First-principles data

Crystal, Case, Theory, Remark, "Energy of the transition state less that on the clean surface, both relative to the gas [eV]"
reaction Mo((CH3)3CN)2Cl2* → Mo((CH3)3CN)Cl2* + (CH3)3CN* on Mo(110) precovered with 9.1 CO per nm², supercell area of 1.75 nm², RPBE//rev-vdW-DF2, "the barrier may be far too high, as the path may not begin at the reactant's lowest pose; the surface itself rearranges; the layer rearranges into a higher form than its reference, and a lower one may exist; the clean surface was searched harder than the layer; only an estimate, as no saddle converged", 4.78